We ran PBEsol on zinc titanium nitride (space group #122) and found that its E_form is -0.96 eV per atom.
When CaNi2Ge2 (space group #139) is calculated with r2SCAN, the E_form is -0.56 eV per atom.
When Hg2Cd2SeTe3 (space group #38) is calculated with MS2 (remark: doubtful: it includes the strain energy of another functional's geometry), the E_form is -0.29 eV per atom.
When Fr2Na3ICl4 (space group Cm) is calculated with HSE06, the E_form is -1.84 eV per atom.